Computed values

ZnY6Te2 (P-62m), V_Y^{×} center (11-fold site), 27-atom host supercell
functional: r²SCAN
average outward relaxation of the first-neighbor shell around the defect: -0.057 Å
max. displacement of host atoms: 0.565 Å

Au2Ca2Ba (Cmc21), Ca_Ba^{×} center, 30-atom host supercell
functional: r²SCAN
average outward relaxation of the first-neighbor shell around the defect: -0.046 Å
max. displacement of host atoms: 0.477 Å

NaCaYF6 (P3), neutral F vacancy (next to 2 Ca, 8 F, 1 Na and 1 Y), 27-atom cell
functional: HSE
average outward relaxation of the first-neighbor shell around the defect: 0.002 Å
max. displacement of host atoms: 0.042 Å

Zn6Co6Mg (Immm), Co_Zn^{×} center (site 2 of 3), 26-atom host supercell
functional: r²SCAN
average outward relaxation of the first-neighbor shell around the defect: -0.030 Å
max. displacement of host atoms: 0.062 Å

Bi2Pd6Sr3Sb (P-3m1), V_Pd^{×} center, 36-atom host supercell
functional: r²SCAN
average outward relaxation of the first-neighbor shell around the defect: -0.006 Å
max. displacement of host atoms: 0.168 Å

Zn7Co5Ca (C2), V_Zn^{×} center (next to 1 Ca, 6 Co and 7 Zn), 26-atom host supercell
functional: r²SCAN
average outward relaxation of the first-neighbor shell around the defect: -0.021 Å
max. displacement of host atoms: 0.145 Å

MnCaGe2O7 (C2), Mn_Ge^{×} center, 33-atom host supercell
functional: HSE
average outward relaxation of the first-neighbor shell around the defect: -0.007 Å
max. displacement of host atoms: 0.261 Å

PbB2ZrO6 (R-3), V_O^{×} center, 30-atom host supercell
functional: HSE
average outward relaxation of the first-neighbor shell around the defect: -0.227 Å
max. displacement of host atoms: 0.354 Å

La3Au8Al3 (P-1), neutral Au-on-Al antisite (8-fold site), 28-atom cell
functional: r²SCAN
average outward relaxation of the first-neighbor shell around the defect: 0.152 Å
max. displacement of host atoms: 0.289 Å

WV4Zr (F-43m), v_Zr^{×} center, 24-atom host supercell
functional: r²SCAN
average outward relaxation of the first-neighbor shell around the defect: -0.018 Å
max. displacement of host atoms: 0.128 Å

IrRuLa2P2O2 (P-4m2), V_Ir^{×} center, 32-atom host supercell
functional: r²SCAN
average outward relaxation of the first-neighbor shell around the defect: -0.139 Å
max. displacement of host atoms: 0.153 Å

hexagonal U2RhSi3 (P6/mmm, #191), neutral rhodium on the uranium site (next to 12 Si), 36-atom host supercell
functional: GGA-PBEsol
average outward relaxation of the first-neighbor shell around the defect: -0.216 Å
max. displacement of host atoms: 0.467 Å